Computed values

Compound	Case	Method	Remark	Cell length a [angstrom]	Lattice parameter b [angstrom]	Lattice constant c [angstrom]	V per formula unit [Å^3]	max(abs(α − 90°), abs(β − 90°), abs(γ − 90°)) [deg]
rutile TiO2 with 2 La for Ti and 1 O vacancy in 8 formula units	lowest arrangement found, (110) film at -2% biaxial strain, space group P1, the ideal rutile cell's axes a ≤ b	DFT (PBEsol)	not checked against measurements; the rutile cell is probably only metastable; the rutile cell is partly reconstructed; for one orientation of the dopants	5.162	5.176	2.982	38.13	16.2